DFT results

According to r2SCAN+rVV10, Co3PtNi2(1 1 0) surface (C2/m, monoclinic) (thickness t = 9.7 Å) has a magnetization M of 1.29 Bohr magnetons per atom. At the r²SCAN level, Hf3ZrPd2(1 1 0) surface (P4mm, tetragonal) (thickness t = 6.9 Å) shows a specific surface energy of 1.98 J m-2. According to r²SCAN, Mg4NiO5(1 0 0) surface (C2/m, monoclinic) (thickness t = 12.8 Å) has an average distance from each atom to its closest neighbor of 2.006 Å, a slab thickness between the outermost nuclei of 11.74 Å and a shortest nearest-neighbor distance of 1.877 Å. At the r2SCAN-L level, Sn_Al (site 1 of 3) in AgAl5 (P4/mmm, tetragonal) (1/20 substitution) (remark: doubtful) shows an electronic density of states near the Fermi level (within about 0.4 eV) of 0.346 states/eV per atom. According to PBEsol, Ag_S in orthorhombic indium(II) sulfide (1/16 substitution) (remark: doubtful) has a substitutional energy of 2.39 eV. At the r2SCAN+D3(BJ) level, a sheet of IrSnS4 (P2/m, monoclinic) (1 ML) shows an electronic density of states near the Fermi level (within about 0.2 eV) of 0.891 states/eV per atom. At the optB88-vdW level, Y7Pd2Se2 (Imm2, orthorhombic) (remark: doubtful: it includes the strain energy of another functional's geometry) shows a formation enthalpy of -1.05 eV per atom. According to r²SCAN, Te substituting for As in BeZnGe2As4 (I-42m) (1 in 16) (remark: doubtful) has a substitutional energy of 0.66 eV. According to r2SCAN+D3(BJ), a sheet of HfZrSSe3 (Cm) (1 layer) has an energy of cleavage of 0.33 J m-2. According to r²SCAN, Y6CoSb2 (P-62m, hexagonal) has a ρ of 5.729 g/cm^3, an average distance from each atom to its closest neighbor of 3.059 Å, a cell parameter a of 8.253 Å, a length of lattice vector c of 4.108 Å and an average distance from Sb to its 9 nearest neighbors of 3.247 Å. According to HSE06, Rh2MoWO10 (Pmm2, orthorhombic) (remark: doubtful: it includes the strain energy of another functional's geometry) has a formation enthalpy of -1.27 eV per atom. At the HSE06 level, Mg substituting for In (site 1 of 4) in In2Ga2PAs3 (P1) (1 in 8) shows a calculated largest energy gap near the Fermi level of 0.853 eV and a calculated energy separation between the highest filled and lowest empty states of 0.000 eV. According to PET-OMat-S (machine-learned potential), Ni_Fe⁰ (next to 6 Ni and 6 Pt) in Fe3Pt4Ni5 (P-4m2, tetragonal) (48-atom simulation cell, with respect to the elemental phases) has a defect formation enthalpy ΔHf of 0.40 eV. According to r2SCAN+rVV10, rhombohedral lanthanum manganese oxide has a largest on-site spin moment of 3.554 μB. When LaMnO3 (Pnma) is measured, the ordered moment is 3.7 μB (for Mn). At the LDA level, WIrO4(0 1 0) surface (Cmmm, orthorhombic) (thickness t = 13.4 Å) shows an electronic density of states near the Fermi level (within about 0.2 eV) of 0.339 states/eV per atom. According to PBEsol, the (100) surface of Sn2MnTe4 (C2/m) (20.3 Å film) has a magnetization M of 0.52 Bohr magnetons per atom. At the PET-MAD-S 1.6 (machine-learned potential) level, Al_In (site 3 of 5) in In5Ga3P4As4 (P3m1, trigonal) (1/15 substitution) shows a substitutional energy of -0.60 eV. At the r2SCAN+D3(BJ)-ATM level, Cl substituting for C in AgBC4N4 (P-43m) (1 in 12) shows a total spin magnetic moment of the cell of 1 μB and a largest on-site spin moment of 0.616 μB. At the PBEsol+SOC level, UAu2Al2 (Cmme, orthorhombic) (remark: not the ground state) shows an electronic density of states near the Fermi level (within about 0.4 eV) of 1.437 states/eV per atom, a largest on-site spin moment of 1.739 μB and a magnitude of the largest atomic orbital magnetic moment of 3.000 μB. According to PET-OMat-S+D3(BJ) (machine-learned potential), a neutral Se-on-S antisite (site 2 of 5) in Cd2Zn6S5Se3 (P3m1) (48-atom cell, from the pure elements) has a defect formation enthalpy ΔHf of 0.36 eV. At the r²SCAN level, VPd6Au2 (C2/m, monoclinic) shows a calculated band gap of 0.00 eV. At the r²SCAN level, NaLiReI6 (P312, trigonal) (remark: not the ground state) shows a largest on-site spin moment of 2.510 μB. At the HSE06 level, In4Ga2Sb5P (C2, monoclinic) shows a calculated band gap of 0.00 eV. According to r2SCAN+D4, a neutral Li interstitial in Ga6N3P2As (Pm) (24-atom cell, from the pure elements) has a defect formation enthalpy ΔHf of 0.52 eV. At the HISS level, KNa2CrO4(1 0 0) surface (I-42m, tetragonal) (thickness t = 14.4 Å) shows an electron affinity of 3.27 eV. According to PBEsol, Vac_Al⁰ (site 3 of 5) in Ag3Al5 (P1, triclinic) (32-atom supercell, Ag-rich conditions) (remark: doubtful) has a defect formation enthalpy ΔHf of 0.86 eV. According to SevenNet-l3i5 (machine-learned potential), Hf3ZrNi2Ge2Si2 (Cm) has a vt (polycrystal) of 2.603 km s⁻¹ and a Debye temperature from elastic wave velocities of 342.6 K. At the HSE06+D3(BJ) level, a sheet of Hf3Ti2S2Se8 (C2/m, monoclinic) (1 ML) shows a calculated band gap of 0.82 eV. At the r2SCAN+D3(BJ) level, Zr_Ti in perovskite calcium titanium trioxide (Pnma, orthorhombic) (1/8 substitution) shows a substitutional energy of -0.38 eV. According to MACE-MPA-0 (machine-learned potential), Y_Nd in CaCu5-type NdPt5 (1/6 substitution) has a substitutional energy of 0.18 eV. At the optB88-vdW level, CaAu2In(10-10) surface (P6_3/mmc, hexagonal) (thickness t = 8.1 Å) (remark: doubtful: it includes the strain energy of another functional's geometry) shows a specific surface energy of 1.07 J m-2. At the HSE06 level, ZrNb2Al (P4/mmm, tetragonal) shows an electronic density of states near the Fermi level (within about 0.4 eV) of 0.726 states/eV per atom.